Calculated properties

La-Ag-Mg-In compound LaAgMg4In (P4/mmm) by HSE06 hybrid DFT -> bulk modulus B0 45 GPa
As1 Cu3 Se4 (I-42m) by PBEsol+SOC -> computed energy band gap 0.0 eV; vs measured: band gap 0.88 eV (298 K)
S1 Sb2 Se1 Te1 (P2/m) by PET-MAD-S 1.6+D3(BJ) (machine-learned potential) -> modulus of rigidity (Hill average) 18.93 GPa, VRH-averaged elastic modulus E 47.48 GPa, highest phonon frequency at q = 0 for the cell used in the calculation 211.4 cm-1, formation energy referenced to the R-3m phases of Sb2STe2 and Sb2SSe2 3.379 meV atom⁻¹, Hill-averaged Poisson ratio 0.254
C1 Nb1 Si1 Ti1 (P-3m1) by DFT (PBEsol) -> lowest q = 0 optical phonon frequency ν_opt (minus sign if imaginary) 111.7 cm-1, basal-plane ρe-ph at 300 K 13.26 μΩ·cm, e-ph resistivity at 300 K (I ∥ c) 35.73 μΩ·cm, e-ph coupling constant 0.348, electron mean free path at 300 K 8.286 nm
Hf1 S2 Se2 Sn1 (P-3m1) by PET-MAD-S 1.6+D3(BJ) (machine-learned potential) -> heat of formation -1.1 eV/atom
Ba3 S1 Se3 Sr1 (Pmmm) by r2SCAN meta-GGA (remark: doubtful) -> CBM effective mass 0.43 mₑ
TaTiNb4Si4 (tantalum titanium niobium silicide) (P4/m), +0.5% (001) biaxial strain by DFT (PBEsol) -> mean density of states in a window of roughly ±0.2 eV centred on EF 0.562 states/eV per atom, strain energy 0.899 meV atom⁻¹, avg. in-plane stress (+ = tension) 1.858 GPa
AgSb3O6 (P2/m) by r2SCAN meta-GGA (remark: doubtful) -> hole conductivity effective mass (directional harmonic mean) 1.280 mₑ